{"formula": "OH-terminated amorphous SiO₂ (4.1 OH nm⁻²)", "case": "band of the Hf-N stretch of N bonded to two C and Hf (mixed with the skeletal bend at N bonded to two C and Hf; the lower in wavenumber of 2 such; 2 modes per cell) at the reacting site before the step O-H* + O-Hf(NEtMe)3* → (O)2Hf(NEtMe)2* + HNEtMe (earlier: Hf(NEtMe)4 binds at O-H and loses NEtMe as HNEtMe), 1.5 nm² per periodic cell", "xc": "r2SCAN+rVV10", "remark": "such values missed their lab check in r2SCAN+rVV10; one small patch, and a learned potential made the glass", "harmonic vibrational frequency (intensity-weighted average) [cm-1]": 515, "harmonic band position after H → D exchange [cm-1]": 464}
{"formula": "ZnInGaO₄", "sg": "R3m, rhombohedral", "case": "Hf dopant on an In site, ordered structure, charge state +1, phonon-carrier scattering neglected, defect concentration 1×10²⁰ cm⁻³, directionally averaged", "xc": "HSE06 (partly with r2SCAN force constants) + T-matrix and Boltzmann transport", "remark": "the same calculation in r2SCAN missed its lab check on dopants that give free carriers; the defect's scattering is probably a little low; the real, disordered material conducts heat much less well", "lattice thermal conductivity κ_L at 300 K for a boundary mean free path of 20 nm [W/(m K)]": 5.45, "lattice thermal conductivity κ_L at 300 K for a boundary mean free path of 100 nm [W/(m K)]": 9.56, "lattice thermal conductivity κ_L at 300 K for a boundary mean free path of 1000 nm [W/(m K)]": 16.1}
{"formula": "monoclinic HfO2", "sg": "P21/c", "case": "P on O's site, charge 0, spin 1/2, on the O site with 3 Hf at a mean 2.08 Å, about C1 symmetry, nucleus: O with 4 Hf at 2.14 to 2.31 Å, 2.98 Å from the atom with the most spin", "xc": "HSE06", "remark": "this charge is never the stable one", "¹⁷O principal hyperfine coupling constant (smallest in magnitude) [MHz]": -10.6, "¹⁷O principal hyperfine coupling constant (middle by magnitude) [MHz]": -10.8, "largest-magnitude principal value of the ¹⁷O hyperfine tensor [MHz]": -20.9, "core contribution to the ¹⁷O Fermi contact term [MHz]": 2.52}
{"formula": "Si(001)-(2×1):H", "case": "reaction SnCl4(g) + H* → SnCl3* + HCl(g) (exchange with a surface group; the two bonds swap partners) at a surface Si atom, in-plane supercell area 2.36 nm²", "xc": "HSE06-D3(BJ)//r2SCAN+rVV10", "remark": "not checked against measurements; a higher saddle may lie on the way; other bonds change too", "activation energy from the adsorbed state [eV]": 1.07, "energy of the transition state above the separated reactants [eV]": 0.51, "barrier for the back reaction of the adsorbed products [eV]": 1.41, "E_a,overall incl. desorption (largest energy increase from any state to a later one) [eV]": 1.07}
{"formula": "reaction Ru(Cp)* + H* → Ru* + CpH* on Ru(0001)", "xc": "rev-vdW-DF2", "remark": "this method puts whole depositions too far uphill", "reaction energy for separately adsorbed reactants and products [eV]": 0.64}
{"formula": "a-Al₂O₃ with a surface OH coverage of 7.2 per nm²", "case": "reaction [C2H3O2]* + Ru(tmm)(CO)3 → [C2H3O2]Ru(tmm)(CO)2* + CO (Ru(tmm)(CO)3 = tricarbonyl(trimethylenemethane)ruthenium) at a full inhibitor layer of acetic acid (bound by AcOH + OH* → C2H3O2* + H2O; 5.4 per nm²), less one molecule per cell,, in-plane cell area 1.11 nm²", "xc": "HSE06-D3(BJ)//r2SCAN+rVV10", "remark": "not checked against measurements; one patch of a glass that a learned potential made; the reference layer relaxed to a lower form; the slab has a lower form", "ΔE_r for forming the adsorbed products from the non-interacting reactants [eV]": 0.57, "net reaction energy with reactants and products at infinite separation [eV]": 0.83}
{"formula": "adsorbate-free Mo (110) facet", "case": "Cl atom (in Cl3Ta; bonded to Ta, and to 2 Mo of the surface) of reacted TaCl5 (split into Cl3Ta (on Mo) and 2 × Cl (on Mo)), coverage 0.89 × 10¹⁴ cm⁻²", "xc": "RPBE ΔSCF on r2SCAN+rVV10 geometries", "remark": "its lab check passed, but had no case like this; other products may be lower", "Cl 2p3/2 core-level binding energy relative to E_F (calibrated against one experimental peak) [eV]": 199.51}
{"formula": "amorphous Ga2O3", "case": "Ga atom (neighbours O at 1.84, 1.85, 1.85 and 1.90 Å; nearest metal Ga at 2.82 Å; 2.01 Å from the defect) at an O vacancy (charge +2; the missing O was bonded to 3 Ga; nearest metals Ga at 2.0 Å, Ga at 2.1 Å, Ga at 2.7 Å, Ga at 3.0 Å and Ga at 3.0 Å)", "xc": "HSE06 ΔSCF on r2SCAN geometries", "remark": "not checked against measurements; a learned potential made the glass; without the cell's charged background, about 0.2 eV higher per unit of positive charge", "Ga 2p core-level binding energy shift relative to the Ga average in the defect-free film [eV]": 0.19}